PBEsol on HSE06 geometries gives Si on Hf's site next to interstitial N in monoclinic HfO2 (space group P21/c) (charge +2, spin 1/2, about C1 symmetry, nucleus: Si with 4 O at 1.64 to 1.85 Å and 1 N at 1.78 Å, part of the defect, 1.78 Å from the atom with the most spin) (remark: the isotropic part lacks core polarization) an A<sub>iso</sub>(²⁹Si) of 17.9 MHz and a ²⁹Si dipolar hyperfine coupling T (A∥ = a<sub>iso</sub> + 2T) of -0.83 MHz.

r2SCAN meta-GGA predicts that an O atom (bonded to 3 In and 1 Ga; 3.69 Å from the defect) at an O vacancy holding one H (charge -1; as H on metal; the missing O was bonded to 1 In and 2 Ga; nearest metals In at 1.5 Å, Ga at 2.1 Å, Ga at 2.1 Å, In at 3.2 Å and Ga at 3.4 Å) in amorphous indium-gallium oxide (2:1 In:Ga) (remark: such values missed their lab check; a learned potential made the glass; the structure isn't a minimum in HSE06; it may ionize in a larger cell; metals trap two of the electrons, and in HSE06 such forms are almost never as stable as charge +1) has an electric quadrupole coupling constant C_Q of the O-17 nucleus of 2.67 MHz and an EFG asymmetry parameter η of 0.83.

PBE0-D3(BJ)/SMD//B3LYP-D4 gives the aqueous SiH(SiH<sub>3</sub>)<sub>2</sub>-H + HF<sub>2</sub>⁻ reaction (Si-H cleavage, Si cluster model) (etchant 1 mol dm⁻³, 1 additional explicit solvent water, associative mechanism) (remark: this method missed its lab check; the change with temperature is unreliable; rough, as its top isn't a saddle; with so few waters the barrier may be far off) a log10 of the Eyring rate constant per bond (s⁻¹) at 80 °C and 1 M etchant of -0.5.

ωB97M-V/C-PCM//B3LYP-D4 predicts that the aqueous cleavage of the Ge-O bond of Ge(OH)3-OGe(OH)3 (a cluster model of GeO2) by OH⁻ (2 further explicit waters, etchant at 1 mol/L, associative path) (remark: this method missed its lab check) has a Gibbs free energy of association of the separated reactants into the reactant complex at 25 °C of -48.5 kJ/mol, a Gibbs free energy of the first transition state (Ge-O bond formation and H transfer) relative to the separated reactants at 25 °C of -28.1 kJ/mol, a Gibbs energy of the addition intermediate at 25 °C measured from the isolated reactants of -62.2 kJ/mol, a G(TS2) − G(separated reactants) for the Ge–O bond-breaking step at 25 °C of -28.8 kJ/mol and a G(product complex) − G(separated reactants) at 25 °C of -41.4 kJ/mol.

r²SCAN+rVV10 predicts that a shorted capacitor of polar (Pca21) Hf0.5Zr0.5O2 (001) between N-ended TiN(111) electrodes (8 cation planes thick, ordered alloy, rock-salt TiN strained to fit the film, abrupt single-domain model, polarization counted from cubic fluorite, with 1/2 H added for each outermost cation at its top interface, polarized away from the top interface, at the interface that the polarization points toward) (remark: not checked against measurements; an electrode reconstructed; the film reconstructed here) has an areal density of Hf(film)–Ti(electrode) contacts of 11.4 per nm², a smallest interatomic separation between film-side Hf and electrode-side Ti of 3.19 Å and a ⟨d⟩ of Hf(film)–Ti(electrode) contacts of 3.52 Å.

r2SCAN meta-GGA gives Σ3 (111)[1-10] symmetric tilt grain boundary of CsCl-structured NiAl with substitutional Sn on Al sites (1.76 solutes per nm² of boundary) (remark: not checked against measurements) a segregation energy at the most favorable site relative to the corresponding bulk NiAl site, negative if segregating of -0.90 eV.

r²SCAN-D4//ωB97X-D3(BJ) predicts that the gas-phase ion-pair formation e⁻ + BMe2(acac) → BMe(acac)⁺ + CH3⁻ + e⁻ (acac: acetylacetonato) (remark: not checked against measurements) has a 0 K thermochemical threshold energy of 8.02 eV.

RPBE//rev-vdW-DF2 predicts that CH<sub>3</sub>CH<sub>2</sub>O adsorbed on the Ir(111) surface with 1.9 preadsorbed EtCp ligands per nm² (lateral cell area: 1.61 nm²) (remark: the same calculation in rev-vdW-DF2 missed its lab check on clean surfaces; the clean surface's cell may differ in width) has an adsorption energy difference from the bare surface (positive if weaker) of 0.18 eV.

RPBE gives a near-interface Si dangling bond backed by three C, SiO<sub>2</sub> on 4H-SiC(11-20) (0.8 Å into the 4H-SiC from interface 1, total charge 0, reaction: Si-H + HF → Si-F + H2) (remark: one path at one site in one model; not checked against measurements) an E<sub>rel</sub> of the initial state (ref. charge-neutral passivated site alone and free HF) of 0.36 eV, an energy at the top of the reaction barrier, taking the isolated uncharged passivated site plus HF in vacuum as zero of 2.23 eV, an energy of the final state with respect to the neutral passivated site alone and a free HF molecule of 1.01 eV and a reaction energy referenced to isolated reactants, with the products fully separated of -0.88 eV.

ωB97X-D3(BJ) gives the gas-phase silylation Rh(Me-amd)(CO)2 + SiH4 → Rh(SiH3)(CO)2 + HMe-amd (HMe-amd: N,N'-dimethylacetamidine, Me-amd: N,N'-dimethylacetamidinate) a distance between the newly bonded Rh and Si atoms in the first product of 2.29 Å, a Mayer bond order of the new Rh-Si bond in the first product of 1.06, a Hirshfeld charge q(Rh) in the first product of 0.07 e, a length of the new hydrogen–nitrogen bond in the second reaction product of 1.00 Å and a MBO(H–N) for the new bond in the second product of 0.97.

HSE06 hybrid DFT predicts that O vacancy in amorphous In–Sn–O with a cation ratio In:Sn of 5:1 (average over sites, Fermi energy at the conduction band bottom, with respect to ½O<sub>2</sub>) (remark: a learned potential made the glass; not checked against measurements) has an energy required to form the defect in charge state +2 of 1.56 eV.

RPBE-D3//r²SCAN+rVV10 gives InMe3 adsorbed on AlN(0001), with three F for every four top Al atoms (coverage 1.00 per nm², reacted: split into InC2H6 (on Al and F) and CH3 (on Al), 1 In-C bond opened) (remark: not checked against measurements; the slab has an unscreened polarization field; other products may be lower) an energy change on reactive adsorption of the gas-phase molecule (negative if exothermic) of -2.95 eV.

r²SCAN+rVV10 predicts that one F atom on free-standing graphene with a single C vacancy whose 3 rim atoms are replaced by N (as landed) has a vertical distance from the central plane of the sheet of 1.72 Å, a Bader charge on F of -0.60 e, a PAW-sphere magnetic moment of F of 0.00 Bohr magnetons, a nearest-neighbour F(guest)–C(sheet) separation of 1.47 Å, a maximum atomic displacement Δr<sub>max</sub> within the membrane of 0.67 Å and a net spin magnetic moment μ<sub>s</sub> of 0.00 Bohr magnetons.

ωB97M-V/C-PCM//B3LYP-D4 gives the aqueous cleavage of the Si-Si bond of SiH(SiH3)2-SiH3 (a cluster model of silicon) by HF (2 further explicit waters, etchant at 1 mol/L, direct path with no adduct) (remark: this method missed its lab check) a Gibbs free energy of association of the separated reactants into the reactant complex at 25 °C of 38.9 kJ/mol, a free-energy barrier from the separated reactants for Si–F bond formation and Si–Si bond cleavage with 3 hydrogen transfers at 25 °C of 151.4 kJ/mol and a G(product complex) − G(separated reactants) at 25 °C of -38.6 kJ/mol.

rev-vdW-DF2 predicts that the dissociation of adsorbed CH<sub>3</sub>CH<sub>2</sub>OH into adsorbed CH<sub>3</sub>CH<sub>2</sub>O and H on CH<sub>2</sub>CHCH<sub>2</sub>-precovered Mo(110) (2.7 CH<sub>2</sub>CHCH<sub>2</sub> per nm²) (lateral cell area: 1.12 nm²) (remark: this method missed its lab check on clean surfaces' barriers) has an E<sub>TS</sub> − E<sub>IS</sub>, with the adsorbed reactant as initial state of 0.21 eV, an E<sub>a</sub>,rev (from separately adsorbed products) of 1.81 eV and a transition-state energy relative to that on the clean surface, both referenced to the gas phase of 0.23 eV.

RPBE//rev-vdW-DF2 predicts that the reaction Ru(chd)(CO)* → Ru(chd)* + CO* on Al/Ru-terminated RuAl(110) (chd: 1,3-cyclohexadiene) (remark: this method puts whole depositions too far uphill) has a reaction energy at infinite separation of the adsorbed species of -0.42 eV.

harmonic transition-state theory on rev-vdW-DF2 predicts that the reaction Ni(tmeda)Cl2* + SiH3* → Ni(tmeda)Cl* + SiH3Cl* on Ni/Si-terminated NiSi(010) (axes b < a < c) (tmeda: tetramethylethylenediamine) (remark: this method missed its lab check on barriers; a pose with a barely broken bond is lower; the path may rise further; only an estimate, as no saddle converged) has a log10 of the forward rate constant in s⁻¹ at 200 °C, per site at unit coverages of 9.5, a log10 of the forward rate constant in s⁻¹ at 300 °C, per site at unit coverages of 10.0 and a log10 of the forward rate constant in s⁻¹ at 400 °C, per site at unit coverages of 10.3.

r²SCAN+rVV10 gives an O atom (bonded to 2 H, and to Ge of the surface) of intact adsorbed H2O on unpassivated germanium (100) in the p(2×2) tilted-dimer structure (surface coverage 0.78 nm⁻²) an interatomic distance between bonded O and H atoms of 0.97 Å, a bond length between adsorbate O and surface Ge of 2.21 Å and a z coordinate relative to the highest non-hydrogen atom of the slab without adsorbate of 1.3 Å.

G0W0@ωB97X-D3(BJ)//ωB97X-D3(BJ) predicts that gaseous Pt(MeCp)HMe2 (name: hydridodimethyl(methylcyclopentadienyl)platinum) (remark: not checked against measurements) has an IE of occupied level 7, numbered from the top with degenerate levels merged of 12.5 eV, an IE of occupied level 8, numbered from the top with degenerate levels merged of 12.7 eV, an IE of occupied level 9, numbered from the top with degenerate levels merged of 13.2 eV, an IE of occupied level 10, numbered from the top with degenerate levels merged of 13.8 eV, an IE of occupied level 11, numbered from the top with degenerate levels merged of 13.9 eV and an IE of occupied level 12, numbered from the top with degenerate levels merged of 14.1 eV.

PBE0-D3(BJ) on r²SCAN+rVV10 geometries predicts that the reaction Ge-Se + HCl → Ge-Cl + H-Se of one molecule with one Ge-Se bond in amorphous phase of GeSe<sub>2</sub> (attack on Ge bonded to 4 Se, cleaving one 2.4 Å bond to Se that bridges 2 Ge at 79°, site chosen for low product energy) (remark: not checked against measurements; a learned potential made the glass) has a reactant complex energy with respect to the isolated molecule and the empty glass of -0.44 eV.

HSE06-D3(BJ)//r²SCAN+rVV10 with a CCSD(T) cluster correction predicts that the etch step (*N)2SiF2 + Cl(g) → (*N)SiClF2 + *N• (Cl• breaking the Si-N back bond, from the Si side; once the site has reacted with 1 HF; the site also has a dative bond to *NH2) on (0001) face of beta-Si<sub>3</sub>N<sub>4</sub> bearing 6.0 fluorine atoms and 6.0 NH per square nanometer (A = 1.50 nm² per surface cell) (remark: not checked against measurements; other bonds change too; without the halogen atom's spin-orbit coupling) has a reaction energy referenced to the separated reactants of -0.36 eV.

harmonic transition-state theory on optB88-vdW//rev-vdW-DF2 predicts that the surface step CHCHCC* → C<sub>2</sub>H<sub>2</sub>* + C2* on aluminum/copper-terminated η2-CuAl(001), cell axes b < c < a (remark: the same calculation in rev-vdW-DF2 missed its lab check on barriers) has a log10 of the rate constant of the forward reaction in s⁻¹ at 200 °C of 1.3, a log10 of the rate constant of the forward reaction in s⁻¹ at 300 °C of 3.2, a log10 of the rate constant of the forward reaction in s⁻¹ at 400 °C of 4.6 and a log10(k<sub>rev</sub>/s⁻¹) at 300 °C, per site at unit coverages of 6.0.

r2SCAN meta-GGA predicts that P at the interface of a Σ13 (431)[-111] symmetric tilt bicrystal of fcc Cu (occupying Cu lattice sites, 1.02 solutes per nm²) has a nearest-neighbor P-Cu distance (shortest) of 2.23 Å, a QTAIM (Bader) atomic charge of the P solute of -0.57 e and a segregation-induced normal expansion of the grain boundary, relative to the undecorated boundary of 0.01 Å.

LAK ΔSCF on r²SCAN geometries predicts that a Ga atom (with a share of the trapped electrons; neighbours O at 1.90, 1.92 and 1.98 Å; nearest metal Ga at 2.54 Å; 2.54 Å from the defect) at interstitial H (charge -1; as a hydroxyl; nearest metals Ga at 2.4 Å, Ga at 2.5 Å, Ga at 2.5 Å, Ga at 2.7 Å and Ga at 2.8 Å) in amorphous indium-gallium oxide (1:5 In:Ga) (remark: not checked against measurements; a learned potential made the glass; metals trap two of the electrons, and in HSE06 such forms are almost never as stable as charge +1; without the cell's charged background, about 0.2 eV higher per unit of positive charge) has an E<sub>B</sub>(Ga 2p) − ⟨E<sub>B</sub>(Ga 2p, defect-free film)⟩ of -0.36 eV.